compound  case  method  remark  result
Ge(111)-F surface  reaction H(g) + F* → HF(g) (abstraction by a radical) at a surface Ge atom, A = 1.25 nm² per surface cell  r2SCAN+rVV10  this method missed its lab check on barriers  transition-state energy relative to the adsorbed state 0.30 eV; apparent activation energy (TS relative to the separated reactants) 0.27 eV; barrier for the back reaction of the adsorbed products 2.05 eV; overall reaction barrier, maximum energy rise from any state to a subsequent state, including product desorption 0.45 eV
α-cristobalite SiO2(101) with 4.9 single Si-OH groups per nm²  reaction O-Sb(OEt)2* → O-Sb(OH)(OEt)* + CH2=CH2 (alkene elimination; following O-H* + Sb(OEt)3 → O-Sb(OEt)2* + EtOH; the grafted Sb is bonded to one O of the surface), A = 1.63 nm² per surface cell  HSE06-D3(BJ)//r2SCAN+rVV10  not checked against measurements  activation energy 2.38 eV; barrier for the back reaction of the adsorbed products 1.51 eV
β-Si3N4(0001) at 6.0 Si-H/nm² plus 6.0 NH/nm²  etch step (*N)2(*NH)SiH + HF(g) + NH3(g) → (*N)2SiHF···*NH2 + NH3(g) (HF adding across the Si-N back bond (to *NH), with NH3 as the proton's relay), simulation cell of 1.50 nm²  r2SCAN+rVV10  this method missed its lab check on barriers  intrinsic activation barrier (referenced to the adsorbed reactants) 1.08 eV; E(TS) − E(separated reactants) -0.13 eV; transition-state energy relative to the adsorbed products 0.14 eV; effective barrier (largest energy rise from an earlier to a later state along the pathway, including desorption) 1.19 eV
Al2O3(1-102) (α phase) with a fluorinated surface of 8.2 terminal and 8.2 bridging F per square nanometre  etch step *AlF + *O + HF(g) + HF(g) → *AlF-F + *O-H + HF(g), where F is shared with Al (HF splitting its H-F bond over AlF and O, with a second HF as the proton's relay), at a site with one Al that starts bonded to O at 1.83, O at 1.85, O at 1.88, O at 1.94, O at 2.00 and F at 1.93 Å, 1.22 nm² cell  r2SCAN+rVV10  not checked against measurements; a barrierless path may exist; a higher saddle may lie on the way; the barrier may be largely the molecule's release from another site; the saddle covers only a later part of the step; the surface is metastable, as it has a lower form  intrinsic activation barrier (referenced to the adsorbed reactants) 2.48 eV; E(TS) − E(separated reactants) 0.17 eV
otherwise clean, 2×1-reconstructed (001) face of silicon with rebonded steps of type SB  reaction BH2* → BH* + H* (decomposition of an adsorbed fragment; the group's H moves to a surface Si atom that is three or more bonds from its site, and its B atom bonds to a surface Si atom that is two bonds from its site) at two neighbouring rebonded atoms at a step's foot (Si-BH2 and Si-H), A = 4.73 nm² per surface cell  r2SCAN+rVV10  this method missed its lab check on barriers; a bare dimer is flat rather than buckled in some state; a spin crossing wasn't calculated; its electronic state is in doubt; the steps were kept buckled, though a level form with spins is lower in some methods; the surface rearranged as it relaxed  activation energy 1.74 eV; E_a,rev 2.61 eV
Si0.5Ge0.5(100)-2×1 capped with one Cl per dimer atom  etch step (*Si)GeCl3 + Cl(g) → *Si• + GeCl4(g) (Cl• breaking the last Ge-Si back bond, from the Ge side; once the site has reacted with 2 Cl2), initial Ge site coordination: 3 Cl at 2.17/2.17/2.17 Å + 1 Si at 2.52 Å, A_cell = 1.22 nm²  HSE06-D3(BJ)//r2SCAN+rVV10 with a CCSD(T) cluster correction  this method missed its lab check on barriers; includes the strain of a crowded layer; one random arrangement of the alloy; semilocal DFT tends to lower or remove radicals' barriers  ΔE‡ relative to the adsorbed state 0.60 eV; overall activation energy with desorption included, taken as the largest climb from any state to a later one 0.60 eV
hydroxylated anatase TiO2(001) surface with a terminal OH density of 4.7 nm⁻²  reaction OH* + MeSO3H → O3SMe* + H2O (surface group's replacement), A = 1.28 nm² per surface cell  RPBE//r2SCAN+rVV10  not checked against measurements; a higher saddle may lie on the way; the saddle covers only a later part of the step  activation barrier, largest rise from a minimum to a saddle 0.51 eV; apparent activation energy (TS relative to the separated reactants) 0.13 eV; overall reaction barrier, maximum energy rise from any state to a subsequent state, including product desorption 0.64 eV